When a Zn atom (neighbours O at 1.88, 2.02 and 2.27 Å; H at 1.57 Å; nearest metal Zn at 3.11 Å; 1.57 Å from the defect) at an O vacancy holding two H (charge 0; as two H on metals; the missing O was bonded to 1 Ga and 3 Zn; nearest metals Ga at 1.8 Å, Zn at 2.0 Å, Zn at 2.2 Å, Zn at 2.2 Å and Ga at 3.0 Å) in amorphous mixed oxide of indium, gallium and zinc in the atomic proportions 1:3:2 is calculated with r²SCAN ΔSCF (remark: not checked against measurements; a learned potential made the glass), the EB(Zn 2p) − ⟨EB(Zn 2p, defect-free film)⟩ is 0.23 eV. When self-trapped holes (a peroxide at charge +2) in amorphous In-Zn oxide (In:Zn = 1:3) (on atoms within a few Å of an O site at the top of the valence band, originally bonded to Zn at 1.91 Å, Zn at 1.93 Å, Zn at 1.97 Å, Zn at 2.18 Å, Fermi level at the conduction band minimum, against the perfect film) is calculated with r2SCAN meta-GGA (remark: a learned potential made the glass; not checked against measurements, and a related check on crystals missed; a single hole may be bound too weakly; one site in one model; the holes would rather be in the valence band), the formation energy in charge state +1 is 0.97 eV. We ran ωB97M-V without VV10//ωB97X-D3(BJ) on gaseous SiH2(AsH3) (name: (arsine)dihydridosilicon) and found that its electric dipole moment is 3.44 D. When the SnH2 + CO dissociation channel of the isolated SnH2(CO) molecule is calculated with r²SCAN-D4//ωB97X-D3(BJ) (remark: not checked against measurements), the ΔE_diss(0 K) is 0.62 eV. We ran HSE06 hybrid DFT on free-standing 1T-PtSe2 monolayer with Sn at the Se site and found that its equilibrium charge state at midgap is 0.00 e, its q_max (stable charge states) is 1 e and its most negative stable charge state is -1 e. We ran RPBE on a trivalent silicon defect (neighbors: 2 Ge + 1 Si) near the interface of Si-lattice-matched strained Si0.75Ge0.25(001) with a HfO2-on-SiO2 dielectric (0.6 Å into the Si0.75Ge0.25 from interface 4, the lower (001) face of Si0.75Ge0.25 against SiO2, total charge 0, reaction: Si-H + NH3 → Si-NH2 + H2) (remark: one path at one site in one model; the bonds that change differ from those named; an end point may not be fully relaxed; more than one step, with one saddle converged; not checked against measurements) and found that its ETS − EIS is 0.85 eV. We ran optB88-vdW//r²SCAN+rVV10 on the reaction Hf(NMe2)4 → Hf(NMe2)3* + NMe2* (Hf(NMe2)4 = tetrakis(dimethylamido)hafnium) on bare WC(0001), ending in W (surface cell area 0.88 nm²) (remark: r2SCAN+rVV10 missed its lab check on barriers; crowded by its periodic images) and found that its Ea from the adsorbed state is 0.99 eV and its energy of the transition state with respect to the separated reactants is -2.61 eV. We ran r²SCAN-D4//ωB97X-D3(BJ) on the gas-phase dissociative ionization e⁻ + SnCl2(NCMe) → SnCl(NCMe)⁺ + Cl + 2 e⁻ (NCMe: acetonitrile) (remark: not checked against measurements) and found that its 0 K thermochemical limit for the reaction is 10.03 eV. We ran DD-PBE0 on HSE06 geometries on C substituting for N in AlN (charge +2, spin 1/2, about Cs symmetry, nucleus: Al with 4 N at 1.88 to 1.91 Å, 4.96 Å from the atom with the most spin, mean of 2 alike) (remark: this charge is never the stable one; the ground state is unsure; the isotropic part lacks core polarization) and found that its ²⁷Al isotropic hyperfine coupling constant is 6.48 MHz and its axial hyperfine coupling constant b of ²⁷Al with A∥ = a + 2b is 1.21 MHz. We ran PBE0-D3(BJ)/SMD//B3LYP-D4 on the aqueous reaction with reactants HF and Si(OH)(NH2)2(OSiH3) and products SiF(OH)(NH2)2 and SiH3(OH) (undissociated solutes at 1 mol L⁻¹ in pure water, no explicit solvent molecules) (remark: checked against only a few measurements; the continuum hydrates HF too weakly) and found that its ΔG at 25 °C is -34.5 kJ mol⁻¹. When the (111) surface of Ir (Fm-3m) is calculated with optB88-vdW//rev-vdW-DF2 (remark: not checked against measurements), the E_vac − EF is 5.74 eV. Experiment gives Ir (fcc, Fm-3m) a work function of 5.79 eV ((111) face, field emission). When gaseous Ru(PF3)5 is calculated with ωB97M-V//PBE0-D3(BJ), the ground-spin-state multiplicity is 1.